Computed values

| crystal | symmetry | case | functional | remark | substitutional energy [eV] |
|---|---|---|---|---|---|
| Mo3ReSe8 | Imm2 | P substituting for Se (site 4 of 4), 1 in 16 | DFT (LDA) | doubtful: it includes the strain energy of another functional's geometry | -0.17 |
| Mg3Zn5S5Se3 | Pm | As substituting for Se (site 3 of 3), 1 in 6 | DFT (LDA) | doubtful: it includes the strain energy of another functional's geometry | 2.19 |
| wolframite-type WMgO₄ | - | Cd_W defect, substitution level 1/4 | DFT-r2SCAN | - | 12.34 |
| Zn₃Hg₃SeTe₅ | Pm | Sb_Hg defect (site 2 of 3), substitution level 1/6 | DFT-HSE06 | doubtful: it includes the strain energy of another functional's geometry | 2.32 |
| In₄ScY₃N₈ | Cm | Cd_In defect (site 3 of 4), substitution level 1/8 | DFT-HSE06 | - | 1.84 |
| Zn3SSeTe | Imm2 | I substituting for Se, 1 in 5 | r2SCAN+D4 | - | 2.10 |
| Al₂Ni₆Y₃ | Im3̄m | Zr_Y defect, substitution level 1/12 | GAM | doubtful: it includes the strain energy of another functional's geometry | -0.21 |
| NbBe₃ | R3̄m | vanadium dopant on a Nb site (16-fold site), substitution level 1/12 | DFT-r2SCAN | - | 0.10 |
| PdPt₆La₂B | R3̄m | Y_La defect, substitution level 1/8 | PET-OMat-S (machine-learned potential) | - | 0.20 |
| CuCaO₂ | P4/mmm | Hf_Ca defect, substitution level 1/8 | r2SCAN+rVV10 | doubtful | -1.76 |
| Zn₂AgY₅ | Fmmm | La_Y defect (15-fold site), substitution level 1/20 | PET-MAD-S 1.6 (machine-learned potential) | - | 0.08 |
| Th2S3-type Ti₂O₃ | Pnma | Hf_Ti defect (site 2 of 2), substitution level 1/16 | DFT-r2SCAN | doubtful | -0.33 |
| BiPd₆Ta | P4/mmm | Pt_Pd defect (next to 8 Pd and 4 Ta), substitution level 1/24 | DFT-PBEsol | - | -0.28 |
| CoTi₄Zr | P4/mmm | W_Zr defect, substitution level 1/4 | DFT-HSE06 | doubtful | 0.66 |
| Pt₈Ba₂As | Cm | Sr_Ba defect, substitution level 1/6 | DFT-HSE06 | - | -0.12 |
| PtCu3 | Pm-3m | Rh substituting for Pt, 1 in 8 | r2SCAN+SOC | - | 0.80 |
| K₂H₂FeOF₅ | C2/c | Ca_K defect, substitution level 1/8 | DFT-PBEsol | - | -2.78 |
| FeScGe | P4/nmm | Cr_Fe defect, substitution level 1/8 | DFT-PBEsol | - | 0.49 |
| As₅Te₇I | P1 | Se_As defect (site 1 of 5), substitution level 1/10 | rev-vdW-DF2 | - | 0.54 |
| CsHf2Br9 | P2/c | Se substituting for Br (site 2 of 5), 1 in 36 | DFT-PBEsol | - | 2.48 |
| Ga₂InP₃ | Pmn2₁ | Ge_P defect (next to 1 Ga and 3 In), substitution level 1/12 | DFT-r2SCAN | - | 1.65 |
| TiHf₂SSe₅ | P3m1 | Cl_S defect, substitution level 1/4 | r2SCAN+D3(BJ) | - | 0.11 |
| PtRhV₆ | Pm3̄ | Co_Rh defect, substitution level 1/4 | PET-OMat-S (machine-learned potential) | - | 0.64 |
| ScNb2Al | P4/mmm | Zr substituting for Sc, 1 in 8 | DFT-PBEsol | - | -0.08 |